Relaxed structures from a DFT study of a Ga vacancy near the interface of HfO2 on GaN(0001)

They can include metastable forms and reference structures, such as a clean host or a free molecule. Learned potentials proposed many of the starting structures, and made any amorphous part.

A periodic cell (Ga149H8Hf72N150O146, charge +2, net moment 1 μB), relaxed in HSE06:
525
Lattice="11.037 11.47 0 -11.92 11.47 0 0.3635 -0.1144 23.3649" pbc="T T T"
N -2.494 2.602 0.136
N -6.576 6.374 0.117
N -1.215 7.864 0.103
N 1.006 10.241 0.122
N -5.186 11.885 0.082
N 6.299 11.885 0.097
N -2.957 14.071 0.1
N -6.144 14.846 0.133
N 5.351 14.838 0.097
N 2.136 15.44 0.119
N 1.4 18.493 0.145
N -1.663 19.339 0.107
N 2.586 3.951 0.176
N -0.477 4.714 0.213
N 4.899 6.373 0.162
N 1.851 7.004 0.177
N -4.466 8.624 0.2
N 7.012 8.629 0.229
N -7.301 9.335 0.223
N 4.179 9.336 0.233
N -10.476 10.26 0.152
N 0.14 13.052 0.197
N -0.935 16.189 0.164
N 0.598 1.602 0.268
N -3.453 5.627 0.281
N -2.133 10.918 0.327
N -3.907 17.103 0.291
N 9.362 10.928 0.372
N -8.229 12.431 0.383
N 3.238 12.441 0.37
Ga 0.566 8.419 0.706
Ga -2.648 9.07 0.716
Ga 3.941 16.03 0.719
Ga 0.119 19.895 0.702
Ga -3.088 20.546 0.736
Ga -3.919 3.781 0.791
Ga 4.376 4.563 0.751
Ga 1.284 5.245 0.837
Ga -1.633 6.108 0.834
Ga -5.62 10.065 0.829
Ga -8.661 10.583 0.768
Ga 2.808 10.589 0.769
Ga -3.417 12.309 0.775
Ga 8.06 12.312 0.802
Ga -1.172 14.376 0.828
Ga -4.364 15.253 0.788
Ga 0.829 16.726 0.799
Ga -2.078 17.575 0.83
Ga -0.719 2.91 0.875
Ga -4.838 6.851 0.938
Ga 3.569 7.604 0.909
Ga 5.852 10.072 0.854
Ga -6.509 13.081 0.877
Ga 4.962 13.088 0.877
Ga -9.63 13.642 0.938
Ga 1.816 13.664 0.9
Ga 3.124 19.063 0.882
Ga -11.789 11.401 1.036
Ga -0.322 11.378 0.99
Ga -5.282 18.326 0.964
N 0.528 8.376 2.72
N -2.582 9.131 2.721
N -3.427 12.227 2.744
N 4.013 16.033 2.722
N 0.08 19.869 2.715
N -3.024 20.619 2.748
N -3.883 3.806 2.771
N 4.415 4.548 2.8
N 1.381 5.279 2.835
N -1.695 6.102 2.793
N -4.806 6.846 2.844
N 3.585 7.612 2.841
N -5.629 9.959 2.784
N 5.836 9.973 2.811
N -8.718 10.648 2.78
N 2.742 10.66 2.766
N 8.045 12.232 2.775
N -6.509 12.985 2.821
N 4.95 13.002 2.811
N 1.838 13.722 2.837
N -1.233 14.471 2.797
N -4.344 15.281 2.768
N 0.921 16.785 2.764
N -2.14 17.574 2.79
N 3.145 19.072 2.81
N -0.751 2.989 2.877
N -0.358 11.407 2.888
N -9.564 13.656 2.912
N -5.26 18.319 2.875
N -11.817 11.455 2.964
Ga -2.56 2.53 3.422
Ga 2.679 3.983 3.434
Ga -0.401 4.816 3.432
Ga -3.456 5.585 3.43
Ga 4.883 6.322 3.447
Ga 1.81 7.095 3.409
Ga -1.245 7.897 3.384
Ga -4.328 8.65 3.4
Ga 7.139 8.665 3.418
Ga -7.386 9.382 3.381
Ga 4.067 9.415 3.41
Ga -10.472 10.134 3.419
Ga 0.996 10.132 3.425
Ga -2.151 10.906 3.406
Ga 9.33 10.925 3.43
Ga -5.165 11.715 3.41
Ga 6.282 11.74 3.436
Ga 3.177 12.444 3.409
Ga -3.007 14 3.402
Ga -6.114 14.788 3.389
Ga 5.365 14.797 3.394
Ga 2.262 15.525 3.4
Ga -0.83 16.271 3.409
Ga -3.895 17.055 3.432
Ga 4.455 17.79 3.421
Ga 1.363 18.569 3.389
Ga -1.687 19.366 3.384
Ga 0.597 1.778 3.512
Ga -8.225 12.377 3.497
Ga 0.073 13.213 3.462
N -7.399 9.382 5.339
N -6.166 14.722 5.346
N -2.549 2.527 5.392
N -0.43 4.863 5.396
N -3.476 5.593 5.384
N 4.858 6.28 5.399
N 1.817 7.082 5.379
N -1.259 7.899 5.358
N -4.329 8.634 5.358
N 7.139 8.644 5.379
N 4.054 9.388 5.372
N -10.466 10.208 5.375
N 0.964 10.152 5.382
N -2.146 10.93 5.362
N 9.395 10.98 5.391
N -5.193 11.682 5.352
N 6.281 11.707 5.381
N 3.169 12.455 5.362
N 0.058 13.232 5.402
N -3.027 13.997 5.367
N 5.371 14.774 5.352
N 2.264 15.536 5.361
N -0.833 16.294 5.374
N -3.923 17.051 5.385
N 4.468 17.818 5.37
N 1.373 18.59 5.355
N -1.691 19.373 5.358
N 0.775 2.005 5.59
N 2.476 3.782 5.574
Ga -8.665 10.719 5.905
Ga -6.596 12.89 5.879
Ga -1.743 6.151 6.027
Ga -4.81 6.87 6.005
Ga 6.665 6.855 6.009
Ga 3.579 7.62 6.016
Ga 0.491 8.391 6.024
Ga -2.584 9.163 6.021
Ga 8.908 9.164 6.024
Ga -5.644 9.898 5.98
Ga 5.813 9.919 6.008
Ga 2.729 10.672 6.001
Ga -11.783 11.444 6.034
Ga -0.378 11.438 5.994
Ga -3.447 12.211 6.006
Ga 8.032 12.214 6.032
Ga 4.936 12.978 5.974
Ga 1.838 13.738 5.979
Ga -1.261 14.516 6.026
Ga -4.357 15.256 5.987
Ga 7.125 15.281 6.002
Ga -7.455 15.962 6.033
Ga 4.033 16.039 5.988
Ga 0.933 16.804 6
Ga -2.144 17.58 6.006
Ga 3.141 19.089 5.988
Ga 0.072 19.863 6.009
Ga -0.868 3.14 6.084
Ga 1.278 5.378 6.065
N 1.93 2.604 6.168
N 2.143 2.405 7.562
N -6.575 12.974 7.828
N 4.465 4.576 7.939
N -5.684 9.918 7.925
N -8.772 10.711 7.858
N 2.711 10.683 7.947
N -0.396 11.465 7.947
N 11.092 11.477 7.947
N 4.937 12.972 7.913
N 1.831 13.747 7.923
N -4.355 15.273 7.932
N 4.035 16.053 7.931
N 3.124 19.114 7.948
N -0.855 3.093 8.021
N 1.331 5.378 7.997
N -1.731 6.131 7.986
N -4.819 6.888 7.965
N 6.661 6.878 7.964
N 3.566 7.634 7.97
N 0.471 8.402 7.978
N -2.601 9.173 7.978
N 8.887 9.17 7.976
N 5.797 9.917 7.954
N -3.471 12.207 7.955
N 8.018 12.206 7.977
N -1.263 14.526 7.998
N 7.125 15.284 7.95
N 0.927 16.814 7.966
N -2.157 17.583 7.968
N 0.04 19.872 7.96
Ga -8.312 12.474 8.422
Ga 2.696 4.127 8.505
Ga -5.242 11.688 8.549
Ga 3.168 12.48 8.539
Ga -6.123 14.743 8.507
Ga 5.345 14.754 8.538
Ga 2.274 15.527 8.539
Ga 0.501 21.661 8.538
Ga 0.451 1.78 8.55
Ga -3.504 5.611 8.594
Ga 4.898 6.375 8.6
Ga 1.804 7.167 8.628
Ga -4.364 8.671 8.631
Ga 7.118 8.668 8.634
Ga -7.439 9.422 8.564
Ga 4.037 9.422 8.602
Ga 0.93 10.203 8.567
Ga -2.137 10.944 8.636
Ga 9.335 10.935 8.642
Ga 6.235 11.692 8.592
Ga 0.082 13.232 8.589
Ga -3.038 13.984 8.575
Ga 8.403 13.988 8.603
Ga -0.836 16.325 8.63
Ga -3.928 17.07 8.578
Ga 4.449 17.837 8.59
Ga 1.369 18.598 8.595
Ga -1.731 19.36 8.636
Ga -0.43 4.891 8.678
Ga -1.301 7.91 8.654
N -8.341 12.522 10.339
N 2.73 4.041 10.423
N -6.126 14.734 10.421
N 0.552 1.79 10.495
N -3.519 5.6 10.539
N -7.471 9.444 10.516
N 0.922 10.211 10.5
N -5.251 11.687 10.49
N 6.246 11.678 10.534
N 3.189 12.49 10.461
N -3.046 13.964 10.541
N 5.358 14.736 10.462
N 2.307 15.518 10.473
N -3.957 17.061 10.524
N 0.483 21.681 10.462
N 4.861 6.361 10.555
N 1.783 7.133 10.594
N -1.307 7.899 10.607
N -4.384 8.693 10.58
N 7.106 8.682 10.584
N 4.018 9.425 10.554
N 9.37 10.949 10.594
N -2.121 10.953 10.597
N 0.11 13.245 10.56
N 8.429 13.965 10.56
N -0.831 16.335 10.638
N 4.419 17.843 10.553
N 1.343 18.6 10.571
N -1.742 19.36 10.59
N -0.397 4.873 10.661
Ga -8.792 10.747 11.039
Ga -4.39 15.259 11.043
Ga 2.336 2.288 11.106
Ga -0.827 3.041 11.064
Ga 4.506 4.533 11.094
Ga 1.449 5.296 11.128
Ga -4.833 6.909 11.145
Ga 6.656 6.898 11.145
Ga 0.451 8.468 11.13
Ga 2.694 10.731 11.085
Ga -6.564 12.976 11.09
Ga 1.914 13.75 11.123
Ga -1.262 14.506 11.064
Ga 7.085 15.269 11.065
Ga 4.065 16.013 11.114
Ga 1.011 16.76 11.121
Ga 0.018 19.93 11.101
Ga 3.554 7.668 11.2
Ga 11.131 11.464 11.224
Ga 7.985 12.144 11.172
Ga -3.507 12.153 11.151
Ga 4.939 12.971 11.165
Ga 3.106 19.147 11.174
Ga -1.801 6.145 11.307
Ga -2.621 9.18 11.338
Ga 8.871 9.165 11.333
Ga 5.76 9.946 11.272
Ga -5.728 9.958 11.255
Ga -0.358 11.465 11.251
Ga -2.23 17.598 11.288
O -8.987 11.056 12.818
O -0.89 2.772 12.899
O 2.05 5.281 12.923
H -2.648 9.271 12.892
H 8.856 9.264 12.886
O 2.496 11.039 12.867
O -6.628 12.766 12.878
O -1.339 14.257 12.91
O -4.427 15.145 12.908
O 7.063 15.158 12.931
O -7.142 15.705 12.912
O 4.338 15.703 12.937
O 1.596 16.751 12.931
O 2.455 2.417 12.977
O -5.088 6.898 12.983
O 6.395 6.892 12.982
O 0.626 8.634 12.995
O 4.915 12.75 12.964
O 2.042 13.884 13.017
O 0.189 20.111 12.967
O 0.334 0.104 13.084
O -2.223 6.257 13.075
O 3.387 7.867 13.079
O -5.845 9.932 13.112
O 5.638 9.92 13.13
O -0.118 11.561 13.119
O -3.65 12.091 13.071
O 7.859 12.078 13.086
O -2.667 17.718 13.06
O 2.939 19.345 13.055
Hf 1.527 7.055 13.898
Hf -3.117 13.942 13.89
Hf 8.362 13.94 13.898
Hf 1.078 18.525 13.881
Hf 0.68 1.938 13.987
Hf 0.243 13.409 13.983
Hf -5.069 5.105 14.091
Hf -8.004 12.296 14.146
Hf -5.493 16.566 14.082
Hf -6.355 8.046 14.171
Hf 5.137 8.039 14.186
Hf 3.472 12.299 14.175
Hf 3.332 4.352 14.317
Hf -10.252 10.212 14.307
Hf 1.223 10.212 14.334
Hf 2.873 15.813 14.321
O 4.695 6.024 14.607
Hf -4.592 11.077 14.618
Hf 6.873 11.086 14.62
O 4.245 17.509 14.611
O -0.039 5.991 14.689
O -0.49 17.469 14.684
O -2.466 4.091 15.046
Hf -2.05 6.19 15.011
O -4.672 9.006 14.971
O 6.812 9.012 14.982
O -2.949 15.571 15.037
Hf -2.499 17.665 14.999
O -8.391 10.447 15.125
O -10.025 12.284 15.12
O 1.43 12.286 15.142
O 1.474 3.42 15.192
O 3.076 10.461 15.172
O 1.023 14.892 15.2
O -1.018 1.833 15.359
O 2.413 5.913 15.42
O -1.467 13.312 15.358
O -7.952 14.009 15.415
O 3.522 14.009 15.448
O 1.961 17.391 15.409
O 0.989 19.774 15.45
O 1.443 8.294 15.474
O -6.354 11.858 15.516
O -4.175 13.172 15.497
O 7.297 13.175 15.494
O -4.046 6.285 15.555
O 5.122 11.855 15.552
O -4.498 17.762 15.553
O -0.152 10.172 15.799
O -5.899 15.554 15.769
O 5.584 15.558 15.782
O -0.586 21.663 15.78
O -2.935 10.733 15.862
O 8.537 10.742 15.877
O -7.199 8.376 16.098
O 4.283 8.374 16.107
O -1.789 7.948 16.222
O -2.231 19.424 16.212
Hf 0.694 4.958 16.333
Hf 0.247 16.435 16.329
Hf -3.64 8.865 16.651
Hf 7.837 8.87 16.663
Hf -1.202 11.658 16.678
Hf 10.269 11.653 16.686
Hf -5.895 13.69 16.689
Hf 5.577 13.69 16.7
Hf -7.297 10.377 16.838
O -1.952 16.748 16.849
Hf -2.096 3.146 16.895
O -1.505 5.278 16.862
Hf 4.183 10.38 16.863
Hf -2.546 14.615 16.886
Hf 2.983 7.114 17.011
Hf -9.375 13.685 17.01
Hf 2.091 13.693 17.044
Hf 2.546 18.579 17
O -5.254 10.167 17.126
O 6.226 10.158 17.148
Hf -0.435 20.065 17.138
Hf 0.004 8.588 17.161
O 4.646 5.85 17.322
O 4.219 17.332 17.321
O 2.426 4.333 17.357
Hf -4.794 5.452 17.414
O 1.991 15.829 17.353
Hf -5.248 16.925 17.412
O 0.853 1.246 17.535
O 0.751 6.607 17.492
O 0.399 12.705 17.542
O 0.302 18.089 17.484
O -4.378 14.916 17.565
O 7.111 14.912 17.57
O -0.561 15.118 17.645
O -0.117 3.65 17.659
O -8.367 11.985 17.69
O 3.107 11.988 17.715
O 1.639 20.367 17.84
O -4.545 7.49 17.884
O 6.926 7.492 17.891
O 2.076 8.892 17.866
O -2.113 12.921 18.028
O 9.38 12.924 18.04
O -7.491 14.29 18.082
O 3.986 14.293 18.101
O -0.842 10.198 18.185
O -1.281 21.665 18.181
O -5.802 12.392 18.347
O 5.679 12.386 18.353
O -3.279 9.575 18.66
O 8.202 9.572 18.674
Hf 3.817 4.713 18.811
O -3.071 5.771 18.845
O -7.061 9.848 18.837
Hf 3.39 16.194 18.803
O -3.525 17.241 18.837
Hf -1.111 5.591 18.877
O 4.422 9.842 18.859
Hf -1.563 17.066 18.866
O 3.063 6.696 19.086
O -1.042 7.62 19.127
O 2.626 18.183 19.073
O -1.503 19.091 19.129
Hf 0.072 2.265 19.207
Hf -5.102 10.56 19.154
Hf 6.381 10.56 19.17
Hf -0.392 13.737 19.2
O -6.061 16.301 19.246
O 5.431 16.3 19.242
O 1.689 14.223 19.328
O 2.16 2.755 19.363
Hf -7.577 12.618 19.603
Hf 3.904 12.611 19.616
O -1.39 3.7 19.692
Hf -3.562 7.586 19.704
Hf -8.621 8.908 19.703
Hf 2.861 8.908 19.725
O -1.86 15.175 19.67
Hf -4.004 19.051 19.712
Hf -1.825 10.473 19.946
Hf 9.654 10.469 19.953
O -0.054 0.55 20.299
O -0.508 12.028 20.305
O -5.038 8.904 20.422
O 6.445 8.905 20.442
O -9.154 10.683 20.361
O 2.343 10.686 20.375
O -3.557 11.628 20.422
O 7.931 11.627 20.436
O -6.203 11.523 20.728
O 5.284 11.524 20.744
O -6.376 13.966 20.702
O 5.123 13.967 20.698
O 1.363 5.099 20.834
O 0.922 16.585 20.789
O 0.913 19.359 20.848
O 1.361 7.881 20.869
O 3.911 4.695 20.979
O -2.433 8.735 20.987
O 3.472 16.17 20.954
O -2.877 20.204 20.997
O -1.395 5.88 21.097
O -7.473 7.923 21.129
O 4.011 7.911 21.144
Hf -5.761 15.871 21.147
Hf 5.734 15.867 21.148
O -1.859 17.356 21.086
O -4.583 6.453 21.175
O -0.315 9.859 21.246
O -5.034 17.921 21.189
O 0.217 2.816 21.33
Hf -0.634 7.821 21.292
O 2.519 12.94 21.32
O -0.239 14.311 21.302
O -3.996 14.863 21.3
O 7.51 14.863 21.308
Hf -1.079 19.286 21.293
O -0.765 21.329 21.268
O -8.963 12.92 21.351
Hf 1.706 14.807 21.436
Hf 2.202 17.906 21.433
Hf 2.158 3.323 21.463
Hf 2.643 6.431 21.454
Hf -4.82 12.792 21.484
Hf 6.663 12.795 21.5
Hf -10.47 11.394 21.614
Hf 1.005 11.404 21.613
Hf -1.46 3.908 21.707
Hf -1.918 15.383 21.692
Hf -5.689 8.01 22.052
Hf 5.792 8.016 22.069
H -3.188 5.744 22.654
H -1.654 10.796 22.684
H 9.855 10.809 22.73
H -7.934 12.428 22.732
H 3.547 12.431 22.718
H -3.65 17.224 22.667
